Simulation summary

With ωB97M-V without VV10//ωB97X-D3(BJ), we obtain for gaseous Zr(MeCp) (name: (methylcyclopentadienyl)zirconium) (remark: not checked against measurements; a ground state's spin is unsure) a rotationally averaged electronic polarisability in the static limit of 32.4 Å3.

With ωB97M-V without VV10//ωB97X-D3(BJ), we obtain for gaseous BMe2(OSiH3) (name: dimethyl(siloxy)borane) (remark: not checked against measurements) a rotationally averaged electronic polarisability in the static limit of 10.4 Å3.